2×1-reconstructed Si(001) with all other surface sites terminated by Cl, reaction SiH3CH3(g) → SiH3* + CH3* (dissociative adsorption) at the two atoms of one dimer (bare Si and bare Si), 2.36 nm² supercell by RPBE//r²SCAN+rVV10 (remark: r2SCAN+rVV10 missed its lab check on barriers; a higher saddle may lie on the way) => ΔE‡ relative to the adsorbed reactants 1.42 eV, ETS relative to the separated reactants 1.39 eV, reverse activation barrier Ea,r 2.96 eV
α-cristobalite SiO2(101) surface with a single-silanol density of 4.9 nm⁻², reaction O-Ru(C5H5)* + H2 → O-RuH* + CpH (co-reactant's ligand exchange; following O-H* + RuCp2 → O-Ru(C5H5)* + CpH; the grafted Ru is bonded to one O and one OH of the surface), 1.63 nm² surface cell by HSE06-D3(BJ)//r²SCAN+rVV10 (remark: r2SCAN+rVV10 missed its lab check on barriers; a spin crossing wasn't calculated) => activation energy with respect to the adsorbed reactant 1.48 eV, transition state energy with respect to the isolated reactants 1.11 eV, Ea,rev (from adsorbed products) 0.90 eV, overall activation energy, largest rise from any state to a later one, with desorption included 3.05 eV